Simulation summary

a-SiO2 with a surface OH coverage of 4.1 per nm², reaction Ru(dmbd)(CO)3 → Ru(dmbd)(CO)2* + CO (Ru(dmbd)(CO)3 = tricarbonyl(2,3-dimethylbutadiene)ruthenium) at a full inhibitor layer of butylphosphonic acid (bound by BuPO3H2 + OH* → PC4H10O3* + H2O; 3.4 per nm²), less one molecule per cell,, 1.45 nm² periodic slab, gas held at 10 Pa by transition-state theory on HSE06-D3(BJ)//r2SCAN+rVV10 (remark: not checked against measurements; a spectator ligand has slipped on or left its metal; from a constrained structure, not a true saddle; one patch of a glass that a learned potential made; the constraint may raise the top; the slab has a lower form; the true top may be higher; with estimated vibrations) → log10 of the net rate per site in s⁻¹, ignoring competing reactions (150 °C) -26.5, log10 of the net rate per site in s⁻¹, ignoring competing reactions (250 °C) -21.6, log10 of the net rate per site in s⁻¹, ignoring competing reactions (350 °C) -18.3